amorphous InGaZnO4 (quenching rate = 270 K/ps) with one O atom replaced by Cl, charge +1, as a chloride ion, with Cl bonded to In at 2.53 Å, In at 2.56 Å / r²SCAN (remark: a learned potential made the glass) / highest harmonic wavenumber of the defect's atoms, with the host held 271 cm-1 / Bader charge of that Cl -0.63 e